First-principles data

[Boltzmann equation in r2SCAN] monoclinic cesium tetrafluoroarsenate(III) in P21, no. 4: r2SCAN average phonon linewidth-to-frequency ratio at 300 K = 22.7 %
[Boltzmann equation in r2SCAN] tetragonal MgMnTe2 in P-4m2, no. 115: r2SCAN average phonon linewidth-to-frequency ratio at 300 K = 1.0 %